r²SCAN gives Mn migration by the interstitial mechanism in TiB2 (P6/mmm) (remark: not checked against measurements; may not be converged with the cell's size) a formation energy of the highest transition state for Mn migration, referenced to bulk Mn of 9.16 eV.
r2SCAN+rVV10 on rev-vdW-DF2 geometries predicts that an ordered monolayer of the thiol C18H38S (R-SH → RS* + ½ H2, R = octadecyl) on tetragonal W2N of β-Mo2N type, bare (001) surface (remark: this kind of calculation missed its lab check) has a more stable of the coverages 3.64 and 5.46 by energy per molecule of 3.64 molecules/nm².
binary-encounter-Bethe (BEB) theory on Hartree-Fock orbitals with an ωB97M-V threshold gives gaseous Ni(dmamp) (name: (1-dimethylamino-2-methyl-2-propoxo)nickel) (remark: not checked against measurements; Hartree-Fock's electronic state differs from DFT's, so it's rougher) a Maxwellian electron-impact ionization rate coefficient at T_e = 2 eV of 1.8e-15 m³/s, a Maxwellian electron-impact ionization rate coefficient at T_e = 3 eV of 8.1e-15 m³/s, a Maxwellian electron-impact ionization rate coefficient at T_e = 5 eV of 3.6e-14 m³/s and a Maxwellian electron-impact ionization rate coefficient at T_e = 10 eV of 1.6e-13 m³/s.
r²SCAN gives an O atom (bonded to 3 Zn; to 1 In and 3 Zn without the defect; 1.61 Å from the defect) at interstitial H (charge +1; as a hydroxyl; nearest metals Zn at 2.2 Å, In at 2.5 Å, In at 2.7 Å, Zn at 2.8 Å and Zn at 2.9 Å) in a-In-Zn-O (cation ratio In:Zn = 1:2) (remark: not checked against measurements; a learned potential made the glass; without the cell's charged background, about 0.2 eV higher per unit of positive charge; with the core hole its sign may differ) an initial-state oxygen 1s core-electron binding energy minus its mean value in the film without defects of -0.44 eV and an initial-state chemical shift of the O 1s XPS binding energy from the same atom's defect-free value of -0.27 eV.
r²SCAN predicts that an O atom (bonded to 2 In and 1 Zn; 3.88 Å from the defect) at interstitial H (charge -1; as a hydroxyl; nearest metals Zn at 2.2 Å, In at 2.4 Å, In at 2.6 Å, Zn at 2.7 Å and Zn at 2.8 Å) in amorphous In-Ga-Zn oxide (In:Ga:Zn = 2:1:3) (remark: not checked against measurements; a learned potential made the glass; it may ionize in a larger cell; metals trap two of the electrons, and in HSE06 such forms are almost never as stable as charge +1; without the cell's charged background, about 0.2 eV higher per unit of positive charge; with the core hole its sign may differ) has an initial-state oxygen 1s core-electron binding energy minus its mean value in the film without defects of -0.54 eV and an initial-state chemical shift of the O 1s XPS binding energy from the same atom's defect-free value of -0.01 eV.
r²SCAN gives RuSi (Pm-3m) (in biaxial tension in (100), equal strains in the plane, free along its normal) a mean in-plane Cauchy stress at a biaxial strain of 0.8% of 4.72 GPa, a mean in-plane Cauchy stress at a biaxial strain of 2% of 11.3 GPa, a mean in-plane Cauchy stress at a biaxial strain of 4% of 20.8 GPa and a mean in-plane Cauchy stress at a biaxial strain of 6% of 28.6 GPa.
PW6B95-D3(BJ)//ωB97X-D3(BJ) gives the product complex of the gas-phase ligand exchange Pt(CH3)Cl(CO)2 + Al(CH3)3 → Pt(CH3)2(CO)2 + Al(CH3)2Cl (singlet) (remark: not checked against measurements) a ΔH_298 with respect to the isolated reactants of -122.6 kJ mol⁻¹.
ωB97M-V with measured sublimation enthalpies and rev-vdW-DF2's formation energy of the solid gives the reaction MoO2Br2(g) + 8/3 SiH3CH3(g) → MoSi2(s) + 2/3 SiBr3CH3(g) + 2 CO(g) + 7 H2(g) (remark: this method missed its lab check) an enthalpy of reaction at 298 K of -0.41 eV.